Simulation summary

Within HSE06 hybrid DFT, a neutral B vacancy in AlB2P3 (Cmc21) (72-atom cell) (remark: doubtful) is found to have a net spin magnetic moment per cell of 1 μB.
Within HSE06 hybrid DFT, MgCd<sub>3</sub>O<sub>4</sub> (010) (Amm2) (slab thickness = 13.0 Å) is found to have a theoretical bandgap energy of 1.64 eV.
CsInF<sub>3</sub> (Fm-3m) was studied in HSE06@PBE, where its theoretical bandgap energy equals 3.48 eV.
TaNb<sub>3</sub> (110) (Fm-3m) (slab thickness = 4.7 Å) was studied in WC, where its work function φ equals 4.80 eV.
Within GGA-PBEsol, BiPO<sub>4</sub> (001) (Cmcm) (slab thickness = 7.2 Å) is found to have a surface energy per unit area of 0.34 J/m².
In the lab, AlN (wurtzite, P63mc) shows a band gap of 6.2 eV (300 K, direct). Within HSE06@PBE, AlN (Fm-3m) is found to have a theoretical bandgap energy of 5.90 eV.
Within PW91, In substituting for Si in beta-Si3N4 (P63/m) (1 in 12) (remark: doubtful: it includes the strain energy of another functional's geometry) is found to have a ΔE<sub>sub</sub> of 5.79 eV.
A 2D sheet of HfSn<sub>2</sub>S<sub>5</sub>Se (Cm) (1 monolayer) was studied in r2SCAN+D3(BJ), where its theoretical bandgap energy equals 1.09 eV.